Calculated properties

## plasma-free (thermal) ALD of Mo on Mo(110) (pulse order: CpMo(CO)2(π-allyl), CH3CH2I, H2), doses: 10 Pa for 2 s then 100 Pa for 10 s then 100 Pa for 10 s, with 5 s purges
a mean-field microkinetic model on r2SCAN+rVV10//rev-vdW-DF2 (worse than guessing on published processes) results
remark: this model missed its lab check; the precursor already loosens a ligand as it lands; the model has no sink for the precursor's carbon, so any that stays limits growth; no growth of Mo, with solid MoC favoured; that may be false, as this functional puts deposition too far uphill; not yet steady
net number of Mo atoms deposited per unit area per cycle at 400 °C: 0.025 atoms/nm²